First-principles data

formula & case & method & shortest bond from adsorbate Cl to surface Ta [Å] \\
\hline
ClF3 adsorbed on the bare (110) facet of Ta & coverage 0.81 per nm², reacted: split into Cl (on Ta) and 3 × F (on Ta), 3 Cl-F bonds opened & rev-vdW-DF2 & 2.58 \\